Calculated properties

| Compound | System | Functional | Remark | Activation energy of the vacancy hop relative to that of Ti itself (difference in barriers minus vacancy binding) [eV] |
|---|---|---|---|---|
| substitutional Au on the Ti site in amorphous Ti38B25N37 | mean across local environments, one per site | PBEsol on r²SCAN geometries | not checked against measurements; a learned potential made the glass; some hops differ from the host atom's; only 2 sites gave a value; sites were chosen for an easy hop of the host's atom | -0.32 |